DFT results

β-Si3N4(0001) surface with OH and NH densities of 6.0 and 6.0 nm⁻², respectively, reaction O-[C3H9Si]* + MoO2Cl2 → O-MoOCl2(O[C3H9Si])* at a full inhibitor layer of (dimethylamino)trimethylsilane (bound by SiMe3(NMe2) + H* → SiC3H9* + C2H7N; 2.0 per nm²), 10 Pa gas pressure, 1.50 nm² cell / transition-state theory on optB88-vdW//r2SCAN+rVV10 (remark: not checked against measurements; the slab has a lower form; with estimated vibrations) / log10 of the net rate per site in s⁻¹ at 250 °C, ignoring competing reactions -18.5 / log10 of the net rate per site in s⁻¹ at 400 °C, ignoring competing reactions -14.4 / log10 of the net rate per site in s⁻¹ at 550 °C, ignoring competing reactions -12.1
gas-phase reaction InMe2(OiPr) + NH3 → InMe(NH2)(OiPr) + CH4 / CCSD(T)//PBE0-D3(BJ) (remark: not checked against measurements) / ΔH(298 K) of reaction -31.7 kJ mol⁻¹
Ca1 Si1 (space group Cmcm, No. 63), Si-rich by 0.2 at.% / PBEsol + transition-state theory with r2SCAN vibrations (remark: the same calculation in r2SCAN missed its lab check on diffusion in compounds; a lower path may exist) / Ea of Ca net-transport diffusivity (not tracer) at 300 °C, ∥ c 1.15 eV / log10 D_Ca (cm²/s) at 100 °C, ∥ c, net transport, not tracer -21.5 / log10 D_Ca (cm²/s) at 300 °C, ∥ c, net transport, not tracer -16.1 / log10 D_Ca (cm²/s) at 400 °C, ∥ c, net transport, not tracer -14.6
Si vacancy near the interface of SiO2 on Si(001) under 1.5% biaxial compression, 7.7 Å on the Si side of interface 1, site bonded to 4 Si atoms / DFT-HSE06 (remark: one site in one model; one charge is only metastable; this method missed its lab check) / vertical transition level relative to the Si valence band maximum, q = +1 → 0 0.25 eV / reorganization energy in the final charge state, q = +1 → 0 0.29 eV / vertical transition level relative to the Si valence band maximum, q = 0 → +1 -0.30 eV / reorganization energy in the final charge state, q = 0 → +1 0.26 eV / ΔQ (+1/0) 6.8 amu^½ Å
amorphous InGaZnO4, H atom (of a hydroxyl; nearest O at 0.982 and 1.93 Å; its O has Ga at 1.86 Å (which has 5 O), In at 2.14 Å (5 O)) at interstitial H (charge -1; as a hydroxyl; nearest metals Ga at 2.3 Å, In at 2.8 Å, In at 2.9 Å, In at 3.2 Å and In at 3.3 Å) / LAK on r2SCAN geometries (remark: such values missed their lab check, which had only other elements; a learned potential made the glass; it may ionize in a larger cell; metals trap two of the electrons, and in HSE06 such forms are almost never as stable as charge +1) / ²H quadrupolar coupling constant (C_Q) 0.243 MHz / quadrupole asymmetry parameter η 0.08
B11 TiAu, structure optimized with r2SCAN / PBEsol + Boltzmann transport with a constant relaxation time (remark: the same calculation in r2SCAN missed its lab check on Hall coefficients for a constant mean free path; so anisotropic that a polycrystal's value can lie far from the mean) / low-field ordinary Hall constant at 295 K for a field applied along the a direction (positive if hole-like) -0.048 ×10⁻¹⁰ m³/C / normal Hall coefficient at 295 K in a weak magnetic field parallel to c (negative for n-type conduction) 1.33 ×10⁻¹⁰ m³/C / directionally averaged low-field Hall coefficient R0 at T = 295 K 0.413 ×10⁻¹⁰ m³/C
free-standing wurtzite (P6_3mc) AlN(0001) slab with 5 cation layers, bare, faces named by its polarization as cut / one-shot HSE06 on r2SCAN+rVV10 orbitals and geometries (remark: not checked against measurements; the film left that phase as it relaxed, and what it became depends on the search; the k-mesh can miss a band edge) / ionization energy at the positive polar face 5.98 eV / ionization potential of the negatively polarized surface 6.03 eV / E_vac − E_CBM at the positive polar face 1.10 eV / electron affinity of the negative polar surface 1.14 eV / theoretical band gap Eg (counting any surface states) 4.88 eV
gaseous RuS, name: ruthenium monosulfide / PBE0-D3(BJ)//ωB97X-D3(BJ) (remark: not checked against measurements) / VIE 8.33 eV / vertical EA 1.50 eV / AEA 1.52 eV / vertical electron detachment energy of the anion 1.52 eV
a-SiO2 slab with 4.1 surface OH per nm², reaction [C11H19O2]* + Mo(CO)6 → [C11H19O2]Mo(CO)5* + CO at a full inhibitor layer of 2,2,6,6-tetramethyl-3,5-heptanedione (enol) (bound by Hthd + OH* → C11H19O2* + H2O; 1.4 per nm²), 10 Pa gas pressure, 1.45 nm² cell / transition-state theory on r2SCAN+rVV10 (remark: not checked against measurements; an unconfirmed saddle; one patch of a glass that a learned potential made; the reference layer relaxed to a lower form; the slab has a lower form; with estimated vibrations) / log10 of the net rate per site in s⁻¹ at 150 °C, ignoring competing reactions -19.0 / log10 of the net rate per site in s⁻¹ at 250 °C, ignoring competing reactions -15.5 / log10 of the net rate per site in s⁻¹ at 350 °C, ignoring competing reactions -13.0
Ti(CH3)2Cp adsorbed on Si-terminated C54-TiSi2(111) / optB88-vdW//rev-vdW-DF2 (remark: the same calculation in rev-vdW-DF2 missed its lab check; some starts fell apart, so it may be short-lived) / formation energy referenced to solid Ti and gas-phase CH4 and H2 5.28 eV
amorphous In-Ga-Zn oxide (In:Ga:Zn = 1:3:6), Zn atom (neighbours O at 1.89, 1.95, 1.97 and 1.99 Å; nearest metal In at 2.88 Å; 6.0 Å from the defect) at an O vacancy holding one H (charge 0; as H on metal; the missing O was bonded to 1 Ga and 3 Zn; nearest metals Zn at 1.5 Å, Ga at 2.1 Å, Zn at 2.6 Å, Zn at 3.1 Å and Ga at 3.2 Å) / LAK on r2SCAN geometries (remark: a learned potential made the glass; this form is never the stable one in HSE06) / local s spin magnetization inside the PAW sphere 0.002 electrons / p-electron spin moment of the atom within its PAW sphere 0.003 electrons / d-orbital spin population in the atom's PAW sphere 0.002 electrons
SF6 adsorbed on bare Mo(110), coverage 0.89 per nm², intact / r2SCAN+rVV10 (remark: at best metastable, as a reacted form is lower in r2SCAN+rVV10) / E_def,surf 0.00 eV / adsorbate deformation energy 0.00 eV / interaction energy between the distorted adsorbate and distorted surface -0.28 eV / adsorption energy contribution from nonlocal vdW correlation -0.23 eV
cubic AlP, Zr incorporated on the Al sublattice, +1 charge state, 1 × 10²⁰ defects per cm³, excluding phonon scattering by free carriers / PBEsol (partly with r2SCAN force constants) + T-matrix and Boltzmann transport (remark: the same calculation in r2SCAN missed its lab check on dopants that give free carriers; the defect's scattering is probably a little low; from a small supercell, whose images affect the defect strongly) / kL (T = 200 K) 50.3 W/(m·K) / kL (T = 400 K) 28.3 W/(m·K) / kL (T = 600 K) 19.9 W/(m·K)
Rh(EtCp)(COD)/purge/N2H4/purge recipe for thermal ALD of Rh on Rh(111), doses: 10 Pa for 2 s then 100 Pa for 10 s, with 5 s purges, cod: 1,5-cyclooctadiene / a mean-field microkinetic model on rev-vdW-DF2 (worse than guessing on published processes) (remark: this model missed its lab check; the model has no sink for the precursor's carbon, so any that stays limits growth; no sign that the precursor is stable; rests on which adsorbates are assumed to crowd each other; the precursor may go on decomposing, so the real window may end far lower; the film may be impure) / T_max of the ALD window (temperature scan from 50 to 400 °C) 400 °C
transformation of CH3C(O)OOH plus GeHF2(GeH3) into CH3COOH plus GeHF2(OGeH3) under aqueous conditions, un-ionized molecules at 1 M in pure water, without explicit solvation / r2SCAN-D4/SMD//B3LYP-D4 (remark: checked against only a few measurements) / ΔG_rxn at 25 °C -356.4 kJ mol⁻¹
organosilicate glass (SiCOH) with one methyl group to three Si (modelled as Si30C10O55H30), reaction Si-CH3 + HCl → Si-Cl + CH4 of one molecule with one Si-CH3 bond, at one 1.84 Å bond picked as typical, with the attacked Si bonded to 3 O and 1 C, and the leaving C to 3 H and 1 Si at angles of 107°, 113° and 114° to the bond / rev-vdW-DF2 on r2SCAN+rVV10 geometries (remark: the same calculation in r2SCAN+rVV10 missed its lab check on reaction energies; the glass is a bond-switching model) / reaction energy E_rxn (w.r.t. the isolated molecule and bare glass, by-product outgassed, negative if downhill) -0.93 eV